Simulation summary

alpha-Al2O3 (R-3c), interstitial Al, net spin 0 μB at charge +3 and 1 μB at charge +2 by r2SCAN (remark: one charge is never the lowest (negative U); this method missed its lab check) -> (+2/+3) thermodynamic transition level above the valence band edge 6.07 eV, (+2/+3) thermodynamic transition level below the conduction band edge 1.08 eV
wurtzite ZnO (P63mc), Mo on Zn's site, net spin 0 μB at charge +4 and 1 μB at charge +3 by HSE06 (remark: an unsure charge correction) -> (+3/+4) thermodynamic transition level above the valence band edge 0.43 eV, (+3/+4) thermodynamic transition level below the conduction band edge 2.12 eV
Te on S's site beside a vacancy of S across the layer in free-standing monolayer 2H-WS2 by r2SCAN+rVV10 (remark: such values missed their lab check) -> (-1/0) thermodynamic transition level above the valence band edge 1.81 eV, (-1/0) thermodynamic transition level below the conduction band edge 0.16 eV, ε(0/-1) vs. vacuum -4.14 eV
zinc-blende GaAs (F-43m), N on As's site next to a vacancy of Ga, in its lowest form at each charge by DD-r2SCAN -> (-3/-2) thermodynamic transition level above the valence band edge 0.69 eV, dε(-2/-3)/dP, referenced to the VBM -2 meV/GPa, rate of change with pressure of E_C − E_T for the (-2/-3) level 116 meV/GPa
wurtzite CdSe (P63mc), Nb on Cd's site by G0W0 from r2SCAN + r2SCAN+rVV10 relaxation energies (remark: spin-orbit coupling matters here, and is left out; less sure for a partly filled d or f shell; a charge may not be stable; an unsure finite-size correction; not converged with the cell's size; not checked against measurements) -> (+2/+3) thermodynamic transition level above the valence band edge 0.52 eV
rhombohedral BaTiO3 (R3m), interstitial Ag by DD-RSH-CAM (remark: a lower state may be missing; less sure for a partly filled d or f shell; this method missed its lab check) -> (+2/+3) thermodynamic transition level above the valence band edge 1.90 eV, (+2/+3) thermodynamic transition level below the conduction band edge 3.29 eV, (+1/+2) thermodynamic transition level above the valence band edge 2.43 eV, (+1/+2) thermodynamic transition level below the conduction band edge 2.76 eV
AlInP₂ (No. 115), Coᵢ by HSE06 (remark: a lower state may be missing; less sure for a partly filled d or f shell; this method missed its lab check) -> (+1/+2) thermodynamic transition level above the valence band edge 0.34 eV, (+1/+2) thermodynamic transition level below the conduction band edge 1.92 eV, (0/+1) thermodynamic transition level above the valence band edge 1.90 eV, (0/+1) thermodynamic transition level below the conduction band edge 0.37 eV
zinc-blende GaP (F-43m), Si on Ga's site next to a vacancy of Ga, in its lowest form at each charge by r2SCAN (remark: the spin is unsure; not checked against measurements) -> (-1/0) thermodynamic transition level above the valence band edge 0.40 eV, dε(0/-1)/dP, referenced to the VBM -13 meV/GPa, rate of change with pressure of E_C − E_T for the (0/-1) level -6 meV/GPa